{"compound": "manganese selenogallate (MnGa₂Se₄)", "space_group": "P4̄2m, No. 111", "method": "r²SCAN+rVV10 shifted to the HSE06 gap", "ordinary-ray index of refraction at a wavelength of 589 nm": 2.75, "refractive index along the c axis at 589 nm": 2.81}
{"compound": "ThNi2H2", "space_group": "P6/mmm", "method": "r²SCAN", "density of states at the Fermi level with spin-orbit coupling [per eV per atom]": 0.46}